Calculated properties

Pb0.5Sr0.5ZrO3/CaZrO3 heterojunction (substrate: PbSnO3(001)) / a dielectric-dependent hybrid + spin-orbit coupling / hole barrier from the first layer into the second: 1.232 eV / calculated first layer's gap: 4.213 eV / calculated second layer's gap: 6.050 eV
Cd0.5Mg0.5S0.6875Te0.3125/InP heterojunction (substrate: InP(110)) / HSE06 + spin-orbit coupling / hole barrier from the first layer into the second: -0.289 eV / calculated first layer's gap: 1.953 eV / calculated second layer's gap: 1.384 eV